Computed values

orthorhombic Ho₃FeB₇ (holmium iron boride) (Cmcm); DFT-r2SCAN; elongation ratio of the Wulff shape 1.01; flatness of the crystal's equilibrium form 1.083; largest {hkl} Wulff area fraction 38 %; mean specific surface energy of the Wulff polyhedron 2.14 J/m^2; E_f of a 5 nm nanoparticle -0.461 eV/atom; sphericity of the Wulff shape 0.94
Lu5Ga3 (P63/mcm); r2SCAN+rVV10; elongation ratio of the Wulff shape 1; flatness of the crystal's equilibrium form 1.17; largest {hkl} Wulff area fraction 38 %; mean specific surface energy of the Wulff polyhedron 1.438 J/m^2; E_f of a 5 nm nanoparticle -0.296 eV/atom; sphericity of the Wulff shape 0.97
Tm3O4Cl (Cmcm); r2SCAN+rVV10; elongation ratio of the Wulff shape 1.03; flatness of the crystal's equilibrium form 1.068; largest {hkl} Wulff area fraction 36 %; mean specific surface energy of the Wulff polyhedron 1.19 J/m^2; E_f of a 5 nm nanoparticle -3.707 eV/atom; sphericity of the Wulff shape 0.90
Ba3Zn2In3 (Cmcm); r2SCAN+rVV10; elongation ratio of the Wulff shape 1.05; flatness of the crystal's equilibrium form 1.292; largest {hkl} Wulff area fraction 30 %; mean specific surface energy of the Wulff polyhedron 0.64 J/m^2; E_f of a 5 nm nanoparticle -0.284 eV/atom; sphericity of the Wulff shape 0.91
monoclinic SnTe₃ (tin telluride) (P2₁/m); r2SCAN+rVV10; elongation ratio of the Wulff shape 1.22; flatness of the crystal's equilibrium form 1.065; largest {hkl} Wulff area fraction 21 %; mean specific surface energy of the Wulff polyhedron 0.30 J/m^2; E_f of a 5 nm nanoparticle 0.003 eV/atom; sphericity of the Wulff shape 0.94
rhombohedral Mo₆Co₇ intermetallic (R-3m); DFT-r2SCAN; elongation ratio of the Wulff shape 1.02; flatness of the crystal's equilibrium form 1; largest {hkl} Wulff area fraction 22 %; mean specific surface energy of the Wulff polyhedron 2.92 J/m^2; E_f of a 5 nm nanoparticle 0.371 eV/atom; sphericity of the Wulff shape 0.98
tetragonal CaFe₂Si₂ (calcium iron silicide) (I4/mmm); DFT-r2SCAN; elongation ratio of the Wulff shape 1; flatness of the crystal's equilibrium form 1.212; mean specific surface energy of the Wulff polyhedron 1.42 J/m^2; E_f of a 5 nm nanoparticle -0.173 eV/atom; sphericity of the Wulff shape 0.94
orthorhombic Bi₃Te (bismuth telluride) (Pmm2); r2SCAN+rVV10 (remark: with most of the surface rearranged); elongation ratio of the Wulff shape 1.07; flatness of the crystal's equilibrium form 1.001; largest {hkl} Wulff area fraction 22 %; mean specific surface energy of the Wulff polyhedron 0.34 J/m^2; E_f of a 5 nm nanoparticle 0.066 eV/atom; sphericity of the Wulff shape 0.96
orthorhombic Li₅BaAg₂ intermetallic (Immm); r2SCAN+rVV10; elongation ratio of the Wulff shape 1.01; flatness of the crystal's equilibrium form 1.042; mean specific surface energy of the Wulff polyhedron 0.57 J/m^2; E_f of a 5 nm nanoparticle 0.028 eV/atom; sphericity of the Wulff shape 0.95
trigonal Mg₂CdO₃ (magnesium cadmium oxide) (P-3m1); DFT-r2SCAN; elongation ratio of the Wulff shape 1.02; flatness of the crystal's equilibrium form 1; largest {hkl} Wulff area fraction 100 %; mean specific surface energy of the Wulff polyhedron 0.89 J/m^2; E_f of a 5 nm nanoparticle -2.277 eV/atom; sphericity of the Wulff shape 0.806
tetragonal As₂CuIn₃Se₂ (P-4m2); r2SCAN+rVV10; elongation ratio of the Wulff shape 1; flatness of the crystal's equilibrium form 1.753; largest {hkl} Wulff area fraction 41 %; mean specific surface energy of the Wulff polyhedron 0.56 J/m^2; E_f of a 5 nm nanoparticle -0.312 eV/atom; sphericity of the Wulff shape 0.87
orthorhombic FeIr₃O₈ (iron iridium oxide) (Immm); DFT-r2SCAN; elongation ratio of the Wulff shape 1.07; flatness of the crystal's equilibrium form 1.24; largest {hkl} Wulff area fraction 38 %; mean specific surface energy of the Wulff polyhedron 1.627 J/m^2; E_f of a 5 nm nanoparticle -0.934 eV/atom; sphericity of the Wulff shape 0.92
tetragonal Ti₄VSi₃ (titanium vanadium silicide) (I4/mcm); r2SCAN+rVV10; elongation ratio of the Wulff shape 1; flatness of the crystal's equilibrium form 1.06; largest {hkl} Wulff area fraction 31 %; mean specific surface energy of the Wulff polyhedron 2.581 J/m^2; E_f of a 5 nm nanoparticle -0.511 eV/atom; sphericity of the Wulff shape 0.98
CrB-type AlHf (Cmcm); r2SCAN+rVV10; elongation ratio of the Wulff shape 1.01; flatness of the crystal's equilibrium form 1.035; largest {hkl} Wulff area fraction 38 %; mean specific surface energy of the Wulff polyhedron 2.13 J/m^2; E_f of a 5 nm nanoparticle -0.139 eV/atom; sphericity of the Wulff shape 0.95
orthorhombic TiNb₄In intermetallic (Cmmm); DFT-r2SCAN; elongation ratio of the Wulff shape 1.04; flatness of the crystal's equilibrium form 1.13; largest {hkl} Wulff area fraction 35 %; mean specific surface energy of the Wulff polyhedron 2.05 J/m^2; E_f of a 5 nm nanoparticle 0.199 eV/atom; sphericity of the Wulff shape 0.95
Mn3In2F8 (C2/m); r2SCAN+U+rVV10; elongation ratio of the Wulff shape 1.1; flatness of the crystal's equilibrium form 3.84; largest {hkl} Wulff area fraction 63 %; mean specific surface energy of the Wulff polyhedron 0.20 J/m^2; sphericity of the Wulff shape 0.69
CPbZr₂ MAX phase; DFT-r2SCAN; elongation ratio of the Wulff shape 1.09; flatness of the crystal's equilibrium form 1; largest {hkl} Wulff area fraction 40 %; mean specific surface energy of the Wulff polyhedron 1.57 J/m^2; E_f of a 5 nm nanoparticle -0.559 eV/atom; sphericity of the Wulff shape 0.93
cubic Ca₃Ni₄Ge₄ (calcium nickel germanide) (I-43m); DFT-r2SCAN; elongation ratio of the Wulff shape 1; flatness of the crystal's equilibrium form 1; mean specific surface energy of the Wulff polyhedron 1.21 J/m^2; E_f of a 5 nm nanoparticle -0.412 eV/atom; sphericity of the Wulff shape 0.98; area fraction of {100} facets in the Wulff shape 1 %
Ta5Se2 (I4/mmm); r2SCAN+D4; elongation ratio of the Wulff shape 1; flatness of the crystal's equilibrium form 8.19; largest {hkl} Wulff area fraction 81 %; mean specific surface energy of the Wulff polyhedron 0.50 J/m^2; sphericity of the Wulff shape 0.49
tetragonal Sc₂OsZn intermetallic (P4/mmm); r2SCAN+rVV10; elongation ratio of the Wulff shape 1; flatness of the crystal's equilibrium form 1.307; largest {hkl} Wulff area fraction 21 %; mean specific surface energy of the Wulff polyhedron 1.95 J/m^2; E_f of a 5 nm nanoparticle -0.221 eV/atom; sphericity of the Wulff shape 0.96
monoclinic gadolinium molybdate; r2SCAN+U; elongation ratio of the Wulff shape 1.331; flatness of the crystal's equilibrium form 1.13; largest {hkl} Wulff area fraction 36 %; mean specific surface energy of the Wulff polyhedron 0.56 J/m^2; E_f of a 5 nm nanoparticle -2.541 eV/atom; sphericity of the Wulff shape 0.91
tetragonal La₃Ta₂N₆ (lanthanum tantalum nitride) (I4/mmm); DFT-r2SCAN; elongation ratio of the Wulff shape 1; flatness of the crystal's equilibrium form 1.161; largest {hkl} Wulff area fraction 33 %; mean specific surface energy of the Wulff polyhedron 1.32 J/m^2; E_f of a 5 nm nanoparticle -1.479 eV/atom; sphericity of the Wulff shape 0.92
Li3Cu4CoO8 (C2/m); DFT-r2SCAN; elongation ratio of the Wulff shape 1.03; flatness of the crystal's equilibrium form 1.77; largest {hkl} Wulff area fraction 47 %; mean specific surface energy of the Wulff polyhedron 0.888 J/m^2; E_f of a 5 nm nanoparticle -1.155 eV/atom; sphericity of the Wulff shape 0.80
NiAs-type aluminum phosphide (P6₃/mmc); DFT-r2SCAN; elongation ratio of the Wulff shape 1.01; flatness of the crystal's equilibrium form 1; largest {hkl} Wulff area fraction 44 %; mean specific surface energy of the Wulff polyhedron 0.78 J/m^2; E_f of a 5 nm nanoparticle -0.338 eV/atom; sphericity of the Wulff shape 0.95
layered lithium chromium oxide (R-3m); r2SCAN+U; elongation ratio of the Wulff shape 1; flatness of the crystal's equilibrium form 1.33; mean specific surface energy of the Wulff polyhedron 1.24 J/m^2; E_f of a 5 nm nanoparticle -2.312 eV/atom; sphericity of the Wulff shape 0.831
monoclinic F₇Sb₂ (P2₁/m); DFT-r2SCAN; elongation ratio of the Wulff shape 1.04; flatness of the crystal's equilibrium form 1.453; largest {hkl} Wulff area fraction 47 %; mean specific surface energy of the Wulff polyhedron 0.16 J/m^2; E_f of a 5 nm nanoparticle -2.467 eV/atom; sphericity of the Wulff shape 0.87
UVC2 (Pnma); r2SCAN+rVV10; elongation ratio of the Wulff shape 1.06; flatness of the crystal's equilibrium form 1.09; largest {hkl} Wulff area fraction 28 %; mean specific surface energy of the Wulff polyhedron 2.87 J/m^2; E_f of a 5 nm nanoparticle -0.224 eV/atom; sphericity of the Wulff shape 0.95
hexagonal Ti₂MnFe₃ intermetallic (P6₃/mmc); DFT-r2SCAN; elongation ratio of the Wulff shape 1; flatness of the crystal's equilibrium form 1.03; largest {hkl} Wulff area fraction 31 %; mean specific surface energy of the Wulff polyhedron 2.41 J/m^2; E_f of a 5 nm nanoparticle 0.071 eV/atom; sphericity of the Wulff shape 0.98
rhombohedral Pd₃Se₈ (palladium selenide) (R-3); r2SCAN+rVV10; elongation ratio of the Wulff shape 1; flatness of the crystal's equilibrium form 1.02; largest {hkl} Wulff area fraction 66 %; mean specific surface energy of the Wulff polyhedron 0.482 J/m^2; E_f of a 5 nm nanoparticle -0.161 eV/atom; sphericity of the Wulff shape 0.91
SrMg3In2 (C2/m); r2SCAN+rVV10; elongation ratio of the Wulff shape 1.08; flatness of the crystal's equilibrium form 1.05; largest {hkl} Wulff area fraction 18 %; mean specific surface energy of the Wulff polyhedron 0.791 J/m^2; E_f of a 5 nm nanoparticle -0.125 eV/atom; sphericity of the Wulff shape 0.96
tetragonal CdGa₂SnAs₄ (cadmium gallium tin arsenide) (I-42m); r2SCAN+rVV10; elongation ratio of the Wulff shape 1; flatness of the crystal's equilibrium form 1.02; largest {hkl} Wulff area fraction 44 %; mean specific surface energy of the Wulff polyhedron 0.756 J/m^2; E_f of a 5 nm nanoparticle -0.136 eV/atom; sphericity of the Wulff shape 0.94
YCu2Ge2 (I4/mmm); DFT-r2SCAN; elongation ratio of the Wulff shape 1; flatness of the crystal's equilibrium form 1.366; largest {hkl} Wulff area fraction 70 %; mean specific surface energy of the Wulff polyhedron 1.13 J/m^2; E_f of a 5 nm nanoparticle -0.395 eV/atom; sphericity of the Wulff shape 0.90